First-principles data

compound	space group	case	theory	remark	result
monoclinic Y2Co2Ga	C2/m	substitutional Pb impurity at the Ga site (Pb_Ga), 1 of 6 replaced	DFT-PBEsol	-	density of states N(E) averaged over approximately E_F ± 0.4 eV 0.988 states/eV per atom; degree of spin polarisation around E_F -15.33 %; largest local spin magnetic moment μ_spin 0.640 Bohr magnetons
Co2HfSi2	I4/mmm	La substituting for Hf, 1 in 5	DFT (r2SCAN)	-	density of states N(E) averaged over approximately E_F ± 0.4 eV 0.512 states/eV per atom
orthorhombic Ta4Nb2Mo	Cmmm	-	HSE12s+SOC	-	density of states N(E) averaged over approximately E_F ± 0.4 eV 0.696 states/eV per atom; mixing energy relative to Ta4Nb3 and Ta4Mo3 in the P6/mmm structure -10.87 meV per atom
tetragonal SrPd3Si	P4/nmm	-	r²SCAN+SOC	-	density of states N(E) averaged over approximately E_F ± 0.4 eV 0.378 states/eV per atom
trigonal Hf2TiV2S10	P-3m1	substitutional Fe impurity at the vanadium site (Fe_V), 1 of 6 replaced	rVV10	doubtful: the cells may differ in a second way, such as a distortion that only some of them made, so their differences needn't come from the stated change	density of states N(E) averaged over approximately E_F ± 0.4 eV 0.432 states/eV per atom; degree of spin polarisation around E_F 38.32 %
tetragonal CaY2Au3	P4/mmm	substitutional Pt impurity at the Au site (Pt_Au) (14-fold site), 1 of 12 replaced	hybrid DFT (HSE06)	-	density of states N(E) averaged over approximately E_F ± 0.4 eV 0.480 states/eV per atom
cubic ScAgZn2	Fm-3m	substitutional Lu impurity at the Sc site (Lu_Sc), 1 of 8 replaced	DFT (r2SCAN)	-	density of states N(E) averaged over approximately E_F ± 0.4 eV 0.353 states/eV per atom
hexagonal Zr2SbP	P6_3/mmc	-	DFT-PBEsol	-	density of states N(E) averaged over approximately E_F ± 0.4 eV 0.302 states/eV per atom